Calculated properties

AlCu2Ti (space group #123) by PBEsol+DMFT => largest lasting magnetic moment of any d shell in the paramagnetic regime 0.467 Bohr magnetons, largest instantaneous d-shell moment m_inst 1.696 Bohr magnetons, mass enhancement factor 1.399
Sn2Pd7CuAu2 (space group #8) by DFT (r2SCAN) => average distance from the Cu site to its 12 nearest neighbors 2.789 Å
CrFrSe2 (space group #166) by DFT (r2SCAN) => directionally averaged hole effective mass (harmonic mean) 0.594 mₑ, Voigt–Reuss–Hill shear modulus 28.95 GPa, aggregate Young's modulus Y (VRH) 71.86 GPa, single-crystal elastic constant C11 89.20 GPa, single-crystal elastic constant C12 22.87 GPa, single-crystal elastic constant C13 24.80 GPa
TaVSiC3 (space group #156), uniaxial [1-100] strain of -1% by LAK => calculated band gap 0.00 eV
HgZnRu2Sc8 (space group #139) by PET-OMat-S (machine-learned potential) => B0 70 GPa
TaLaMg2O6 (space group #148), at p = 10 GPa by DFT (r2SCAN) => calculated band gap 4.90 eV
Pt2PdSe6 (space group P-31m), P-31m order with 33% unlike pairs by optB88-vdW => DOS within ~0.4 eV of EF 0.319 states/eV per atom
Se2I (space group #12) by GW (G0W0@r²SCAN) => calculated minimum direct band gap 1.467 eV